Computed values

Compound  Case  Functional  Remark  Electron affinity [eV]
HfSnSSe₃  freestanding sheet, +1.5% biaxial strain in its plane  r2SCAN  -  6.1
Sb2Te3  sheet  PBE  -  4.2
GeInSbSe₄  freestanding sheet, on the lattice of GeBiSbSe4  LDA  doubtful  5.5
InBCO  sheet  AM05  doubtful  6.4